Al1 La3 O1(100) surface in Cmcm, 5.7 Å slab | HSE06 | work function 2.33 eV
Ge2 Si7 Sn7 in P2, neutral Sn-on-Ge antisite defect (SnGe), relative to the pure elements, supercell of 32 atoms | PBEsol | formation energy 0.06 eV
ScPd7Ge2, (100) film, about 8 Å thick (on the ordered crystal's own axes), with Ni for the outermost Pd | r²SCAN (remark: doubtful: the cells may differ in a second way, such as a distortion that only some of them made, so their differences needn't come from the stated change) | work function 4.35 eV
RuPtP in F-43m, (110) surface, 3.9 Å film | r2SCAN+SOC | surface energy 1.91 J/m²